DFT results

| formula | space group | case | theory | result |
|---|---|---|---|---|
| Fe₄AlSi₃ | R-3m, #166 | - | DFT-r2SCAN | volume 10 Å³/atom |
| Sc₄Pt₃AuHg₄ | P4mm, #99 | - | DFT-r2SCAN | net moment 0.0 μB/atom |
| Nb₅BeZn₂ | I4/mcm, #140 | - | DFT-r2SCAN | energy of formation -0.1 eV/atom |
| Hf₂Mo₃Si | P6₃/mmc, #194 | (20-21) surface | DFT-r2SCAN | surface energy 2.6 J/m2 |
| Zn₃Ge₂ | R-3c, #167 | - | DFT-r2SCAN | energy of formation 0.2 eV/atom |
| Li2NiGa3 | P-3m1 | - | DFT-r2SCAN | volume 13 Å³/atom |
| YCuSeS | P3m1, #156 | - | HISS | calculated band gap by HISS 2.48 eV; calculated excess of the least direct gap over the band gap by HISS 0.80 eV |
| MgNiO₃ | R-3, #148 | - | r2SCAN+U | density 4.68 g/cm³; energy above competing phases 78 meV/atom |
| LiMg₆N₄ | P-43m, #215 | - | DFT-PBEsol | net moment 0.0 μB/atom |
| Nb₂Ge | Pnma, #62 | - | DFT-r2SCAN | product of λ and the phonons' mean square energy in r2SCAN 132 meV²; logarithmic mean energy of the phonons that couple in r2SCAN 19.5 meV |
| Gd₃Si₂B₂ | Immm, #71 | (010) surface | DFT-r2SCAN | surface energy 1.1 J/m2 |
| CuMo₂O₇ | C2, #5 | - | DFT-r2SCAN | density 4.57 g/cm³; energy above competing phases 50 meV/atom; cohesive energy 5.27 eV/atom |